Simulation summary

Task: estimate the r2SCAN result for Zr2AmF12 in C2/m.
Answer: sizes of spin moments (with spin-orbit coupling, Am) 4.35 μB and net spin moment (with spin-orbit coupling) 4.80 μB per formula unit

Q: What does r2SCAN give for Re2KCs3O8 in C2/m?
A: The sizes of spin moments (with spin-orbit coupling, Re) is 0.28 μB.

Q: What does r2SCAN+U give for PuLi7O6 in R3?
A: The sizes of spin moments (with spin-orbit coupling, Pu) is 2.58 μB and the net spin moment (with spin-orbit coupling) is 2.84 μB per formula unit.

Task: estimate the r2SCAN result for Ni2PaH6 in P6/mmm.
Answer: sizes of spin moments (with spin-orbit coupling, Pa) 0.71 μB and net spin moment (with spin-orbit coupling) 1.42 μB per formula unit

Q: What does r2SCAN+U give for CuHgPdO4 in Imma?
A: The sizes of spin moments (with spin-orbit coupling, Cu) is 0.67 μB.

Task: estimate the r2SCAN result for NpPdCaSe3 in P2_1/m.
Answer: sizes of spin moments (with spin-orbit coupling, Np) 3.22 μB and net spin moment (with spin-orbit coupling) 3.39 μB per formula unit

Task: estimate the r2SCAN+rVV10 result for TaEuNa5As4 in Cc.
Answer: sizes of spin moments (with spin-orbit coupling, Eu) 6.77 μB and net spin moment (with spin-orbit coupling) 6.98 μB per formula unit

Q: What does r2SCAN+rVV10 give for Pu2RbCl7 in Cmmm?
A: The sizes of spin moments (with spin-orbit coupling, Pu) is 4.52 μB.

Q: What does r2SCAN+U give for Mn2UPuO8 in Cmmm?
A: The sizes of spin moments (with spin-orbit coupling, Mn) is 3.71 μB, the sizes of spin moments (with spin-orbit coupling, U) is 0.19 μB, the sizes of spin moments (with spin-orbit coupling, Pu) is 2.74 μB and the net spin moment (with spin-orbit coupling) is 11.85 μB per formula unit.

Task: estimate the r2SCAN result for Al3Cr4Hf2C3 in C2/c.
Answer: sizes of spin moments (with spin-orbit coupling, Cr) 1.29 μB

Task: estimate the r2SCAN result for Pd2ThEu in P2_1/m.
Answer: sizes of spin moments (with spin-orbit coupling, Eu) 6.79 μB

Task: estimate the r2SCAN result for Ba2CmTaO6 in R-3.
Answer: sizes of spin moments (with spin-orbit coupling, Cm) 6.15 μB

Task: estimate the r2SCAN+U result for VTaO4 in P2_1/c.
Answer: sizes of spin moments (with spin-orbit coupling, V) 1.56 μB

Q: What does r2SCAN+U give for NiBi2SbO8 in Cmmm?
A: The sizes of spin moments (with spin-orbit coupling, Ni) is 1.68 μB.

Q: What does r2SCAN+U give for Y2FePuO8 in Cmmm?
A: The sizes of spin moments (with spin-orbit coupling, Fe) is 3.86 μB and the sizes of spin moments (with spin-orbit coupling, Pu) is 1.13 μB.

Q: What does r2SCAN give for IrFe2Zr3 in P4/mmm?
A: The sizes of spin moments (with spin-orbit coupling, Fe) is 1.83 μB and the net spin moment (with spin-orbit coupling) is 1.42 μB per formula unit.

Task: estimate the r2SCAN+U result for TaCoFrO2F4 in C2.
Answer: sizes of spin moments (with spin-orbit coupling, Co) 2.61 μB

Task: estimate the r2SCAN result for Pt3Ni3Fe2 in Pmmm.
Answer: sizes of spin moments (with spin-orbit coupling, Fe) 3.41 μB, sizes of spin moments (with spin-orbit coupling, Ni) 0.91 μB, sizes of spin moments (with spin-orbit coupling, Pt) 0.41 μB and net spin moment (with spin-orbit coupling) 10.36 μB per formula unit

Task: estimate the r2SCAN+rVV10 result for PdV2Te6 in C2/m.
Answer: sizes of spin moments (with spin-orbit coupling, V) 1.79 μB

Q: What does r2SCAN+U+rVV10 give for MnBiNaCl6 in P-31c?
A: The sizes of spin moments (with spin-orbit coupling, Mn) is 4.50 μB.

Q: What does r2SCAN+rVV10 give for AuBa6Se2I3 in C2/m?
A: The sizes of spin moments (with spin-orbit coupling, Au) is 0.19 μB.

Q: What does r2SCAN+rVV10 give for Sn2PuKBr8 in P2/m?
A: The sizes of spin moments (with spin-orbit coupling, Pu) is 4.62 μB and the net spin moment (with spin-orbit coupling) is 4.85 μB per formula unit.

Q: What does r2SCAN+U give for Ba2PdPuO6 in R-3?
A: The sizes of spin moments (with spin-orbit coupling, Pu) is 3.23 μB and the net spin moment (with spin-orbit coupling) is 3.82 μB per formula unit.

Task: estimate the r2SCAN result for HfFeH3 in Cmcm.
Answer: sizes of spin moments (with spin-orbit coupling, Fe) 0.96 μB